Q: What does rev-vdW-DF2 give for orthorhombic manganese ditelluride (MnTe2) [Cmce] (-1.6% biaxial strain in the (001) plane)?
A: The distance from Mn to its farthest first-shell neighbor is 2.653 Å and the εzz (z normal to the (001) plane) is 2.040 %.

Q: What does GGA-PBEsol give for Mn3Co3Ni2 [Immm]?
A: The distance from Mn to its farthest first-shell neighbor is 2.922 Å.

Task: estimate the GGA-PBEsol result for orthorhombic manganese tetraboride (MnB4) [Pnnm] (-0.75% uniaxial strain along [001]).
Answer: distance from Mn to its farthest first-shell neighbor 2.223 Å and average strain perpendicular to the loading direction 0.124 %

Task: estimate the GGA-PBEsol result for Mn3Pt4Ni [Cmmm] (+3.6% uniaxial strain along [100]).
Answer: distance from Mn to its farthest first-shell neighbor 2.709 Å and average strain perpendicular to the loading direction -1.079 %

Task: estimate the GGA-PBEsol result for orthorhombic Pd6FeMn2 [Fmmm] (remark: not the ground state).
Answer: distance from Mn to its farthest first-shell neighbor 2.805 Å

Task: estimate the GGA-PBEsol result for orthorhombic manganese dioxide (MnO2) [Pnnm].
Answer: distance from Mn to its farthest first-shell neighbor 1.877 Å

Task: estimate the GGA-PBEsol result for orthorhombic manganese monoboride (MnB) [Cmcm] (-0.8% biaxial strain in the (010) plane).
Answer: distance from Mn to its farthest first-shell neighbor 2.182 Å and εzz (z normal to the (010) plane) 0.497 %

Q: What does GGA-PBEsol give for orthorhombic FeMn [Cmmm] (-1.2% biaxial strain in the (010) plane) (remark: doubtful)?
A: The distance from Mn to its farthest first-shell neighbor is 2.473 Å and the εzz (z normal to the (010) plane) is 1.168 %.